First-principles data

Compound & Symmetry & System & Method & Result \\
\hline
trigonal Hg₃SiS₂F₆ & P-3m1 & - & vdW-DF-cx & volume 18 Å^3/atom \\
tetragonal Ba₂HfSe₄ & I4/mmm & - & r2SCAN meta-GGA & electronic dielectric constant 7.18 \\
orthorhombic LaRh₂Ge₇ & Cmcm & - & r2SCAN meta-GGA & magnetic moment per atom 0.0 μB/atom \\
triclinic Sm₂VPO₈ & P-1 & temperature: 300 & Boltzmann equation in PET-OMat, on a structure that the potential relaxed and DFT didn't & average lattice thermal conductivity at room temperature from the Boltzmann transport equation with a machine-learned potential 1.74 W m⁻¹ K⁻¹; highest principal lattice thermal conductivity at room temperature from the Peierls–Boltzmann equation with a machine-learned force field 1.90 W m⁻¹ K⁻¹; lattice thermal conductivity along the least conductive direction at room temperature (BTE, machine-learned potential) 1.57 W m⁻¹ K⁻¹; κL,max/κL,min at room temperature (MLIP, BTE) 1.21; mean phonon thermal conductivity κph at room temperature for isotopically pure material (Boltzmann transport, machine-learned force field) 1.75 W m⁻¹ K⁻¹; mean relative phonon linewidth at room temperature (BTE, machine-learning potential) 3.1 % \\